Calculated properties

A 2D sheet of NiS₂ [P2₁/c] (4 layers) was studied in HISS, where its VBM depth below vacuum equals 6.29 eV. Within HISS, the ZrAuGa(001) surface [Pnma] (11.8 Å film) is found to have an electronic DOS in a window of about ±0.2 eV centered on the Fermi energy of 0.607 states/eV per atom. Within MACE-MPA-0+D3(BJ) (machine-learned potential), lanthanum on the hafnium site (LaHf) (site 1 of 2) in HfSnS₄ [P3m1] (1 in 6) is found to have a substitution energy E_sub of 0.30 eV. Within PBEsol, Zn₂ZrTi₃O₁₀ [Cm] (remark: doubtful) is found to have an effective mass of electrons of 2.69 m0. Sc4SnS3 [Cmmm] was studied in HISS, where its volume equals 19.4 Å³ per atom. Within PBEsol, a neutral silicon vacancy (VSi) (site 3 of 5) in Ge₄Si₇C [R3] (24-atom cell) (remark: doubtful) is found to have a net spin magnetisation per cell of 0.352 μ_B and a largest atomic spin magnetic moment of 0.065 μ_B. Co2NiCu [R3m] was studied in PBEsol, where its electronic DOS in a window of about ±0.2 eV centered on the Fermi energy equals 0.873 states/eV per atom, its mean magnitude of the group velocity on the Fermi surface equals 3.269 10⁵ m/s, its spin polarisation near the Fermi level equals -59.58 %, its modulus of rigidity (Hill average) equals 99.86 GPa, its modulus of elasticity (Hill average) equals 259.7 GPa and its C11 equals 392.8 GPa. the Zn₂TaN₃(100) surface [Cmc2₁] (14.6 Å film) was studied in HISS, where its VBM depth below vacuum equals 6.61 eV. Zr₅Pb₃Sn [P6₃/mcm] was studied in r2SCAN, where its cell length a equals 8.922 Å and its lattice parameter c equals 6.028 Å. Within r2SCAN, a neutral niobium antisite on the tungsten site (Nb_{W}) (next to 4 V and 4 W) in NbVW₂ [F4̄3m] (32-atom cell) is found to have an average outward movement of the atoms coordinating the defect site of 0.026 Å and a maximum displacement of a host atom from its unrelaxed position of 0.027 Å. Within r2SCAN, manganese on the vanadium site (Mn_{V}) in Ti₄VN₄ [I4/m] (1 in 4) is found to have an electronic DOS in a window of about ±0.4 eV centered on the Fermi energy of 0.395 states/eV per atom, a spin polarisation near the Fermi level of -8.60 %, a net spin magnetisation per cell of 3.298 μ_B and a largest atomic spin magnetic moment of 2.453 μ_B. Within LDA, Cl substituting for S (next to 2 Ba and 4 Sr) in BaSr3S4 [Cmmm] (1 in 16) is found to have a calculated largest eigenvalue gap in the neighborhood of the Fermi level of 2.320 eV and a calculated energy gap between occupied and unoccupied states of 0.000 eV. Within LDA, Ru₄PdSi₅ [P4/mmm] (remark: doubtful: it includes the strain energy of another functional's geometry) is found to have a ΔH_f of -0.59 eV atom⁻¹. Within PET-OMat-S (machine-learned potential), Ti12CuNi3 [I4/mmm] is found to have a modulus of rigidity (Hill average) of 46.50 GPa, a modulus of elasticity (Hill average) of 123.7 GPa, a highest Γ-point phonon frequency of the simulation cell of 281.3 cm-1, a ΔH_mix relative to Ti₃Cu (P4/mmm) and Ti₃Ni (P4/mmm) of 8.522 meV/atom, a VRH Poisson's ratio of 0.331 and a polycrystalline longitudinal elastic wave velocity v_l of 5.785 km s⁻¹. A neutral tin antisite on the niobium site (SnNb) (site 1 of 2) in SnHfNb₂S₈ [P2/m] (24-atom cell) was studied in HSE06+D3(BJ), where its electronic DOS in a window of about ±0.4 eV centered on the Fermi energy equals 0.299 states/eV per atom. Boron on the carbon site (BC) (next to 1 Si and 3 Ti) in Ti₂SiMoC₄ [P3m1] (1 in 16) was studied in r2SCAN, where its cell length a equals 3.244 Å, its lattice parameter c equals 10.94 Å, its avg. dopant–NN distance (4 neighbors) equals 2.065 Å and its atomic volume change ΔΩ/Ω_0 equals 1.067 %.